cubic PtAg3(3 1 1) slab in Pm-3m, 7.3 Å slab by HSE03 → computed E_gap 0.00 eV